First-principles data

| compound | case | method | remark | result |
|---|---|---|---|---|
| ZnSe (F-43m) with Li on 6.25% of the Zn sites (1.4×10²¹ cm⁻³) | periodic array of neutral dopants, at the undoped r2SCAN lattice | DFT-r2SCAN | not checked against measurements | change in the hole Fermi energy due to spin-orbit coupling (measured down from the valence band edge, rigid-band undoped host, same hole count) 0.102 eV |
| Te-substituted GaSb (F-43m, Sb-site dopant fraction 6.25%, dopant concentration 1.1×10²¹ cm⁻³) | ordered neutral dopants, lattice constants fixed at pristine r2SCAN+rVV10 values | DFT-r2SCAN | not checked against measurements | Δ_SOC(EF − EC) for the undoped host with rigid bands at the same electron concentration n -0.006 eV |
| P-4m2 phase of InAlP2 with cadmium substituted for 6.25% of its indium atoms (6.8×10²⁰ dopants per cm³) | periodically doped ordered alloy, neutral impurities, r2SCAN cell parameters from before doping | DFT-r2SCAN | not checked against measurements | change in the hole Fermi energy due to spin-orbit coupling (measured down from the valence band edge, rigid-band undoped host, same hole count) 0.025 eV |